DFT results

tetragonal BaZnSi$_3$ (I-4m2, No. 119), in the BaZnAl$_3$ lattice
functional: PBEsol
ρλ along the c-axis: 22.82 10⁻¹⁶ Ω m²